DFT results

Task: estimate the vdW-DF-C09 result for monoclinic In3AlGaN5 (#8).
Answer: mixing enthalpy with respect to Cm In3Ga2N5 and Cm In3Al2N5 0.785 meV per atom